DFT results

Task: estimate the rev-vdW-DF2 result for Zn(C2H5)(dmap) adsorbed on Cu(111) (dmap: 1-dimethylamino-2-propoxide).
Answer: Zn-N bond length of the adsorbed species 2.22 Å and longest carbon-nitrogen bond length in the adsorbate 1.48 Å